Simulation summary

Formula & Symmetry & Functional & Lowest q = 0 optical phonon frequency ν$_{opt}$ (minus sign if imaginary) [cm⁻¹] \\
\hline
InAl$_{3}$P$_{3}$As & P3m1, trigonal & r2SCAN & 58.48 \\